[HSE06] Cd6SSe4Te in C222, orthorhombic (remark: doubtful: it includes the strain energy of another functional's geometry): mixing enthalpy with respect to I-4m2 Cd3Se2Te and I-4m2 Cd3Se2S = 2.058 meV/atom